compound & symmetry & system & functional & remark & result \\
\hline
hydroxylated monoclinic ZrO$_{2}$($\bar{1}$11) slab carrying 2.3 terminal OH groups, 2.3 bridging OH groups and 2.3 H$_{2}$O molecules per square nanometer of surface & - & surface Zr atom (bonded to 7 O; 2.7 Å below the surface's top heavy atom; one of 9 alike) & HSE06 ΔSCF on r2SCAN+rVV10 geometries & its lab check passed, but had no case like this; less sure for a transition metal in a compound & core-level Zr 3d5/2 binding-energy shift (relative to the substrate's own line) 0.15 eV \\
beta-Ga2O3 & C2/m & C on O's site next to interstitial Ga, charge +1, on the Ga site with 4 O at 1.84 to 1.87 Å and the O site with 3 Ga at 1.84 to 1.94 Å, atom: O with 4 Ga at 1.90 to 2.05 Å, 2.0 Å from the defect & r²SCAN & - & Bader charge of O (ground state) -1.31 e; change in the Bader charge of O (from the perfect crystal) -0.01 e \\
reaction Mo((CH3)3CN)2(N(CH3)2)2* → Mo(CH3C(CH2)(CH3)N)((CH3)3CN)(N(CH3)2)2* + H* on Mo(110) precovered with 1.1 (CH3)3CN per nm² & - & surface cell area 1.75 nm² & r2SCAN+rVV10//rev-vdW-DF2 & the same calculation in rev-vdW-DF2 missed its lab check on clean surfaces' barriers; an adsorbed state may be short-lived & activation barrier from the adsorbed reactant 0.86 eV \\
polar orthorhombic (Pca21) HfO$_{2}$ with Ce on 6.25% of the cation sites & - & (111) film with ε$_{xx}$ = ε$_{yy}$ = +1% in the film plane, one quasirandom Hf$_{30}$Ce$_{2}$O$_{64}$ supercell, monodomain, index 1 for the long axis, index 3 for the polarization direction relative to fluorite & GGA-PBEsol & not checked against measurements & elastic constant C11 345 GPa; elastic constant C22 382 GPa; elastic constant C33 375 GPa; elastic constant C23 126 GPa; elastic constant C13 105 GPa; elastic constant C12 135 GPa \\
gas-phase formation of SiHCl3 and AlHCl2 from SiH2Cl2 and AlCl3 via ligand exchange & - & - & ωB97M-V//ωB97X-D3(BJ) & not checked against measurements & reaction enthalpy at 298 K 49.5 kJ/mol; Gibbs energy of reaction at 100 °C and 1 bar 48.5 kJ/mol; Gibbs energy of reaction at 200 °C and 1 bar 48.1 kJ/mol; Gibbs energy of reaction at 300 °C and 1 bar 47.6 kJ/mol; Gibbs energy of reaction at 400 °C and 1 bar 47.0 kJ/mol \\
clean NiSi(010) (Pnma setting, b the shortest axis) & - & F atom (bonded to Si of the surface; one of 2 alike) of reacted F2 (split into 2 × F (on Si)), adsorbed at an areal density of 0.89/nm² & RPBE ΔSCF on r2SCAN+rVV10 geometries & not checked against measurements; the thin slab distorts; the surface is metastable, as it has a lower form; other products may be lower & core-level F 1s binding-energy shift (relative to F bonded to F in gaseous F2, after adding the adsorbate-free surface's work function) -7.19 eV \\
amorphous phase of InGaZnO$_{4}$ (270 K/ps quench) & - & Ga atom (bonded to 4 O; 2.62 Å from the defect) at interstitial H (charge -1; as H on metal; nearest metals Ga at 1.7 Å, In at 2.3 Å, Ga at 2.5 Å, Ga at 2.6 Å and Zn at 3.1 Å) & r²SCAN & not checked against measurements; a learned potential made the glass; usually not the lowest form at this charge; without the cell's charged background, about 0.2 eV higher per unit of positive charge; with the core hole its sign may differ & initial-state Ga 1s binding-energy shift (relative to its element's mean in the defect-free film) -0.22 eV; initial-state Ga 1s binding-energy shift (relative to the same atom without the defect) -0.15 eV \\
dissociative electron attachment to gas-phase C$_{2}$H$_{5}$I giving CH$_{2}$ICH$_{2}$⁻ (a weakly bound complex of fragments) + H & - & parent molecule: iodoethane & CCSD(T)//ωB97X-D3(BJ) & not checked against measurements & thermochemical threshold energy at 0 K 0.72 eV \\